{"formula": "NbWO5", "sg": "C2/c", "xc": "r2SCAN+U", "E_f [eV/atom]": -2.53}